First-principles data

compound  symmetry  functional  lowest zone-center optical phonon frequency (negative if imaginary) [cm-1]
TaWS3Se  P3m1  r²SCAN+D3(BJ)  21.92